First-principles data

Within r2SCAN ΔSCF, an In atom (neighbours O at 2.07, 2.07, 2.08, 2.19 and 2.37 Å; nearest metal In at 3.21 Å) in amorphous-phase InGaZnO$_{4}$ (melt-quench model no. 3, without defects) (remark: not checked against measurements; a learned potential made the glass) is found to have an In 3d binding energy relative to the average for indium in the defect-free film of -0.22 eV.